Calculated properties

When HfTe2(0001) (P-3m1) deposited on NbPd3(101) (I4/mmm) is calculated with r²SCAN+rVV10, the work of separation is 1.77 J/m², the minimum interfacial distance is 2.67 Å and the contact potential difference Φ(HfTe2) − Φ(NbPd3) is 1.27 eV.
When MoO2(101) (P4_2/mnm) deposited on CuAl2(110) (I4/mcm) is calculated with r²SCAN+rVV10, the work of separation is 2.33 J/m² and the minimum interfacial distance is 1.79 Å.